{"formula": "CdInPSe", "sg": "R3m, no. 160", "case": "carbon at the phosphorus position (C(P))", "xc": "HSE", "ε(0/-) − Ev [eV]": 0.05, "Ec − ε(0/-) [eV]": 1.31}
{"formula": "BaTi₀.₀₉₅Sn₀.₉₀₅O₃", "sg": "Pm-3m, no. 221", "case": "random substitutional alloy", "xc": "r²SCAN", "heat of formation [eV per atom]": -2.6}
{"formula": "BiGaO₃", "sg": "Pcca, no. 54", "case": "(0 1 2) surface plane, top layer 2 O, then BiGa, from the bulk band edges", "xc": "r²SCAN", "EA [eV]": 4.1}
{"formula": "Sr₂InTaO₆", "sg": "P2₁/c, no. 14", "case": "vacancy on the oxygen sublattice (V(O)), 4e Wyckoff site, (x, y, z) = (0.33, 0.23, 0.04)", "xc": "r2SCAN with HSE06 band edges", "remark": "further charges may be stable", "300 K emission peak width (FWHM) for capture of a VBM hole by the +1 charge state [eV]": 0.65}
{"formula": "BaMgSi", "sg": "Pnma, no. 62", "case": "(1 0 0) surface plane, top layer Ba, then Mg", "xc": "r²SCAN", "remark": "The ionisation energy lies outside the usual range, so it may be wrong", "surface formation energy [J m⁻²]": 0.7}
{"formula": "Al2V4O9", "sg": "C2/c", "case": "(100) surface, ending in Al2O3 over O and, on the other side, ending in O over V2O2", "xc": "r2SCAN+U", "surface energy γ̄ (mean of top and bottom surfaces) [J m⁻²]": 1.88, "position of filled surface states above the valence band edge [eV]": 0.46, "mean tensile surface stress τ (in-plane average) [N/m]": -0.8}
{"formula": "BaNi2P2", "sg": "I4/mmm", "case": "(103) surface, ending in Ni over BaP2", "xc": "r²SCAN", "surface formation energy [J m⁻²]": 0.7}
{"formula": "double perovskite NaPr₂IrO₆", "case": "(0 0 1) surface plane, top layer PrO, then PrO, from the bulk band edges", "xc": "HSE", "remark": "4f levels left out", "EA [eV]": 2.5}